Computed values

According to LC-ωPBE-D3(BJ)/SMD//B3LYP-D4, the aqueous SiF3-OSi(OH)3 + HF2⁻ reaction (Si–O cleavage, SiO2 cluster model) (3 further explicit waters, etchant at 1 mol/L, associative path) (remark: this method missed its lab check; the change with temperature is unreliable) has a log₁₀(k_TST/s⁻¹) per bond (80 °C, [etchant] = 1 M) of 8.3.

According to r²SCAN-D4/SMD//B3LYP-D4, the aqueous cleavage of the Si-O bond of Si(OH)F2-OSiH3 (a cluster model of SiO2) by F⁻ (6 further explicit waters, etchant at 1 mol/L, associative path) (remark: this method missed its lab check; the change with temperature is unreliable) has a log₁₀(k_TST/s⁻¹) per bond (80 °C, [etchant] = 1 M) of 6.5.

According to LC-ωPBE-D3(BJ)/SMD//B3LYP-D4, the aqueous reaction in which F⁻ breaks the Ge-Ge bond of the Ge model cluster GeH2(GeH3)-GeH3 (3 further explicit waters, etchant at 1 mol/L, direct path with no adduct) (remark: this method missed its lab check; the change with temperature is unreliable; ωB97M-V's barriers for Ge and SiGe are far above those from measured etch rates) has a log₁₀(k_TST/s⁻¹) per bond (80 °C, [etchant] = 1 M) of -14.0.

At the LC-ωPBE-D3(BJ)/SMD//B3LYP-D4 level, the aqueous-phase hydrolysis of the Si-O linkage by H3O⁺ in the Si(CH3)2(OH)-OSiH3 cluster representing a low-κ organosilicate dielectric (3 further explicit waters, etchant at 1 mol/L, associative path) (remark: this method missed its lab check; the change with temperature is unreliable; probably too high, as the hydronium must stay beside the bond) shows a log₁₀(k_TST/s⁻¹) per bond (80 °C, [etchant] = 1 M) of -4.4 and a log₁₀(k_TST/s⁻¹) per bond (160 °C, [etchant] = 1 M) of -3.0.